When an O atom (bonded to 2 Ga and 1 Zn; 3.02 Å from the defect) at interstitial H (charge -1; as H on metal; nearest metals Zn at 1.7 Å, In at 1.9 Å, Zn at 2.6 Å, Ga at 2.8 Å and Ga at 3.0 Å) in amorphous InGaZnO₄ generated with a cooling rate of 270 K/ps is calculated with HSE06 on r²SCAN geometries (remark: such values missed their lab check; a learned potential made the glass; usually not the lowest form at this charge), the nuclear quadrupole coupling constant C_Q of ¹⁷O is 5.28 MHz. When SiH4 adsorbed on a-SiO₂ in the dried state (surface concentration of free OH: 1.4/nm²) with Si sites that are strained and exposed (1.45 nm² cell) is calculated with ωB97M-V//r²SCAN+rVV10 (remark: not checked against measurements; one patch of a glass that a learned potential made; the slab has a lower form), the ΔE_ads for the molecularly adsorbed state (negative = stable) is -0.34 eV.